Calculated properties

Within PBE0-D3(BJ)/SMD//B3LYP-D4, the reaction in which HF cleaves the Hf–N bond of Hf(OH)3-NHHf(OH)3, a model fragment of an oxidised hafnium nitride surface, in an aqueous medium (plus 3 explicit H2O, etchant conc. 1 M, route beginning with attachment of the incoming group to the metal) (remark: this method missed its lab check; the metal has fewer neighbors than in many solids, so may react far more easily than its film; the metal may hold too few waters; ωB97M-V's barriers on metals are below measured ones; forms with a further bridge, which can be much lower, were left out) is found to have an overall free-energy barrier ΔG‡ (25 °C, largest climb from the reactants or any earlier minimum) of 57.3 kJ mol⁻¹ and a log10(k_Eyring/s⁻¹) per bond at 25 °C with 1 mol/L etchant of 2.7.

Within ωB97X-D3(BJ), the gas-phase reaction Al(CH3CH(CH3)O)(CH3)2 + Cl → Al(CH3CH(CH2)O)(CH3)2 + HCl, an abstraction is found to have a length of the reacting C–H bond in the first reactant of 1.10 angstrom, a Mayer bond order in reactant 1 of the C–H bond involved in the reaction of 0.97, an Al Hirshfeld charge (first reactant) of 0.61 e and a Hirshfeld partial charge on C at the reaction center of the first reactant of -0.12 e.

Within ωB97M-V//r2SCAN+rVV10, the etch step (*O)2Si(OH)2 + HF(g) + NH3(g) → (*O)SiF(OH)2 + *OH + NH3(g) (HF breaking the Si-O back bond, with NH3 as the proton's relay) on amorphous SiO2 with 4.1 OH per nm² (at a site where one Si atom starts bonded to O at 1.60, O at 1.63, O at 1.64, O at 1.64 Å, 1.45 nm² cell) (remark: not checked against measurements; a proton is already shared or passed in the adsorbed state; one patch of a glass that a learned potential made; one site of one small amorphous model; the surface is metastable, as it has a lower form) is found to have a combined adsorption energy of the two reactant molecules before reaction (negative = exothermic) of -1.62 eV.

Lu2Ni2Al intermetallic (Immm) (monocrystalline, zero surface specularity, mean over crystallographic orientations) was studied in PBEsol + a Boltzmann size-effect model (remark: not checked against measurements; its bulk resistivity comes from a calculation that missed its lab check), where its electrical resistivity as a 5 nm thin film at 295 K equals 42.9 μΩ cm, its electrical resistivity as a 10 nm thin film at 295 K equals 34.5 μΩ cm, its electrical resistivity as a 20 nm thin film at 295 K equals 30.2 μΩ cm and its electrical resistivity as a 50 nm thin film at 295 K equals 27.8 μΩ cm.

gaseous RhH(Me-amd)(SiHCl2)(CO)2 (Me-amd: N,N'-dimethylacetamidinate) was studied in ωB97X-D3(BJ), where its magnitude of the dipole moment equals 5.56 D.

Within RPBE//r2SCAN+rVV10, the ligand transfer F* + AlCl3 → Cl* + AlFCl2, which hands Cl to a top Hf atom (originally bonded to 5 F and 3 O) on F-terminated m-HfO2(-111) (18.3 F nm⁻²) (periodic surface cell, 1.31 nm² in area) (remark: not checked against measurements; the starting site has a lower form; the surface is metastable, as it has a lower form) is found to have an energy of the deepest minimum found relative to the separated reactants of -0.15 eV.

Within r2SCAN+rVV10//rev-vdW-DF2, the reaction Rh(acac)(cod)* → Rh(cod)* + acac* on Rh(111) precovered with 5.1 O per nm² (1.57 nm² cell, acac: acetylacetonate, cod: 1,5-cyclooctadiene) (remark: the same calculation in rev-vdW-DF2 missed its lab check on clean surfaces' barriers; DFT didn't follow the whole path; the slab's lower magnetic state isn't used; the clean surface's value is doubtful) is found to have a TS energy shift, covered minus clean surface, gas-referenced of 0.60 eV.

gaseous GaBrI (name: bromoiodogallium) was studied in G0W0@ωB97X-D3(BJ)//ωB97X-D3(BJ) (remark: not checked against measurements), where its ionisation energy of occupied level 7, counted from the highest, degenerate levels grouped equals 12.0 eV, its ionisation energy of occupied level 8, counted from the highest, degenerate levels grouped equals 14.1 eV, its ionisation energy of occupied level 9, counted from the highest, degenerate levels grouped equals 14.7 eV, its ionisation energy of occupied level 10, counted from the highest, degenerate levels grouped equals 21.3 eV, its ionisation energy of occupied level 11, counted from the highest, degenerate levels grouped equals 23.8 eV and its ionisation energy of occupied level 12, counted from the highest, degenerate levels grouped equals 24.1 eV.